Simulation summary

- HfO2 in Pca21, F on O's site next to Sr on Hf's site, charge 0, spin 1/2, on the O site with 3 Hf at a mean 2.10 Å, about C1 symmetry, nucleus: Hf with 7 O at 2.02 to 2.27 Å, 2.08 Å from the atom with the most spin: HSE06 (remark: this charge is never the stable one; the electron may be partly the host's own; the isotropic part lacks core polarization) ¹⁷⁷Hf isotropic hyperfine parameter a_iso -26.0 MHz, ¹⁷⁷Hf anisotropic hyperfine parameter b (A∥ = a + 2b) -0.78 MHz